compound, space group, system, functional, remark, result
Ti₃WHfC₅, "R3m, No. 160", "neutral V_Ti center (site 3 of 3), 40-atom cell, from the pure elements", PET-OMAD-S (machine-learned potential), -, defect formation enthalpy ΔH_f 9.0 eV
CuZr₄Mg, "P4/mmm, No. 123", -, r²SCAN, -, a-axis length 3.160 Å; c-axis lattice parameter 12.80 Å
(001) SnN₂ surface, "Pa3̄, No. 205", 12.7 Å film, TASK, -, ionization potential (IP) 3.9 eV
Al₂GaAs₃, "P6₃mc, No. 186", "Ge_As center (next to 4 Al), 1 in 24", HSE06, -, calculated maximum gap around the Fermi energy 1.488 eV; calculated E_gap (HOMO-LUMO) 0.000 eV
PtRhFe₄, "F4̄3m, No. 216", "neutral Fe_Pt center, 24-atom cell", PBEsol+DMFT, -, maximum long-time d-shell magnetic moment in the paramagnetic phase 2.695 Bohr magnetons; largest instantaneous d-shell magnetic moment 2.895 Bohr magnetons
lithium superoxide, "P2₁/c, No. 14", "F_O center (4-fold site), 1 in 32", OFR2, doubtful, total magnetization of the cell 3.034 Bohr magnetons
4H-tin(IV) sulfide, -, "Ag_Sn center, 1 in 8", r²SCAN, "doubtful: the moment doesn't fit the electron count, so bands are partly filled on this k-mesh", total magnetization of the cell 0.800 Bohr magnetons; maximum site-projected spin moment 0.146 Bohr magnetons
Ga₂YLa, "P4/mmm, No. 123", "neutral V_La center, 32-atom cell", SOGGA11, -, DOS near E_F (about ±0.4 eV) 0.593 states/eV per atom
RhIrTa₆, "Pm3̄, No. 200", -, PET-OMat-S (machine-learned potential), -, average volume per atom 17 A^3/atom
(112̄0) CdScCsBr₆ surface, "P312, No. 149", 10.5 Å film, PBEsol, -, average nearest-neighbor distance ⟨d_NN⟩ 2.667 Å; film thickness (nucleus to nucleus) 10.65 Å; shortest nearest-neighbor distance 2.454 Å
Ag3PTe4, Pmn21, "(110) surface, 11.3 Å film", PBEsol, -, ionization potential (IP) 4.9 eV
wolframite-type gallium orthotantalate, "P2/c, No. 13", "H_O center (next to 2 Ga and 1 Ta), 1 in 16", r²SCAN, "doubtful: differences from other cells or methods may come from unequal k-meshes, smearings or other settings", maximum site-projected spin moment 0.292 Bohr magnetons